Computed values

At the DFT (r2SCAN) level, Ni2Pt2GeSi3 in Pm (+1.6% uniaxial strain along [010], other dimensions held) (remark: doubtful: the k-mesh, or the interpolation on it, may be too coarse) shows a density of states within about 0.2 eV of the Fermi energy of 0.278 states/eV per atom.
According to LDA (VWN), Ge2BiGaTe5 in R3m has a density of states within about 0.2 eV of the Fermi energy of 0.312 states/eV per atom.
According to SCAN, Ag2CuSn in P3m1 (remark: doubtful) has a density of states within about 0.2 eV of the Fermi energy of 0.303 states/eV per atom.
According to DFT (r2SCAN), Fe3Pt2Ni3 in Pmmm (strained +1.5% in shear between [100] and [010]) has a density of states within about 0.2 eV of the Fermi energy of 0.508 states/eV per atom, a near-EF spin polarization of -46.86 % and a largest on-site spin moment of 3.242 Bohr magnetons.